Computed values

[RPBE//r2SCAN+rVV10] otherwise clean Si(001)-2×1 with one C atom replacing the atom at the nearest equivalent top site not bonded to the site, reaction H* + H* → H2(g) (recombinative desorption) at neighbouring atoms of two dimers in one row (Si-H and Si-H), 2.36 nm² supercell (remark: not checked against measurements; a bare dimer is flat rather than buckled in some state; a state with two lone dangling bonds may have a lower, spin-polarized form): reaction energy including product desorption = 1.43 eV, reaction energy, final state = products on the surface before desorption = 1.88 eV
[HSE06-D3(BJ)//r2SCAN+rVV10] β-Si3N4(0001) surface with 6.0 NH2 and 6.0 NH groups per nm², etch step (*N)2SiF2 + F2(g) → (*N)SiF3 + *NF (F2 breaking the Si-N back bond; once the site has reacted with 1 HF; the site also has a dative bond to *NH2), 1.50 nm² supercell (remark: not checked against measurements): reaction energy relative to the separated reactants = -2.94 eV
[r2SCAN+rVV10//rev-vdW-DF2] the reaction PFO* → PF* + O* on Ru(0001) (remark: not checked against measurements): ΔE_r (each adsorbed species calculated separately) = -0.73 eV
[RPBE//rev-vdW-DF2] splitting of adsorbed CH3NCH into adsorbed CH2NCH and one hydrogen adatom on the nitrogen-terminated (10-11) plane of epsilon-phase TaN (remark: not checked against measurements): ΔE_r (each adsorbed species calculated separately) = -0.30 eV
[rev-vdW-DF2] H2* + Cl* → HCl* + H* on the Si-terminated PtSi(011) surface (b < a < c) (remark: not checked against measurements): ΔE_r (each adsorbed species calculated separately) = 0.71 eV
[r2SCAN+rVV10//rev-vdW-DF2] surface reaction NH(ads) → H(ads) + N(ads) on Co/Si-terminated CoSi2(110) (remark: not checked against measurements): ΔE_r (each adsorbed species calculated separately) = 0.80 eV
[rev-vdW-DF2//r2SCAN+rVV10] Si(100)-(2×1), with one F on each dimer atom, etch step (*Si)CF3 + F2(g) → *SiF + CF4(g) (F2 breaking the last C-Si back bond; once the site has reacted with 2 F2; C in place of the reacting Si atom), 1.18 nm² cell (remark: not checked against measurements; may include the relief of strain in an etched pit): ΣE(isolated products) − ΣE(isolated reactants) = -6.29 eV
[optB88-vdW//rev-vdW-DF2] reaction TiCl4* + Si* → TiCl3* + SiCl* on Si-terminated C49-TiSi2(021) (axes a < c < b) (remark: this method puts whole depositions too far uphill; the surface itself rearranges): ΔE_r (each adsorbed species calculated separately) = -1.06 eV
[rev-vdW-DF2//r2SCAN+rVV10] pristine Cu(111), reaction Ru(EtCp)(NC4H4) → C11H12NRu* + H* (by C-H scission; Ru(EtCp)(NC4H4) = (ethylcyclopentadienyl)(pyrrolyl)ruthenium), surface cell area 0.88 nm² (remark: not checked against measurements): reaction energy before product desorption, relative to the separated reactants, with the surface annealed = -0.81 eV
[optB88-vdW//rev-vdW-DF2] reaction Ir(MeCp)* → Ir* + (MeCp)* on Ir(211) (remark: this method puts whole depositions too far uphill): ΔE_r (each adsorbed species calculated separately) = 0.03 eV
[r2SCAN+rVV10//rev-vdW-DF2] surface reaction PF(ads) → F(ads) + P(ads) on Ni/Si-terminated NiSi(111) (remark: not checked against measurements): ΔE_r (each adsorbed species calculated separately) = -1.90 eV
[r2SCAN+rVV10] bare TiN(100), reaction RuO4 → RuO4* (between the inhibitors) at a full inhibitor layer of acetylacetone (enol) (bound by Hacac → C5H7O2* + ½ H2; 3.4 per nm²), 1.78 nm² cell (remark: not checked against measurements; other bonds change too): energy of the adsorbed products relative to the separated reactants = -3.72 eV